{"compound": "rhombohedral indium gallium zinc oxide (ZnInGaO₄)", "space_group": "R3m, No. 160", "system": "substitutional Mn impurity at the In site, ordered cell, q = +1, 3 unpaired spins, no phonon-electron scattering, n_def = 1e20 cm⁻³, isotropic average", "method": "PBEsol (partly with r²SCAN force constants) + T-matrix and Boltzmann transport", "remark": "the same calculation in r2SCAN missed its lab check on dopants that give free carriers; leaves out scattering by the defect's spin or reorientation; the change in the bonds probably reaches beyond the atoms calculated; the real, disordered material conducts heat much less well", "lattice thermal conductivity κ_L at room temperature in the mass-only approximation for defect scattering [W m-1 K-1]": 21.8}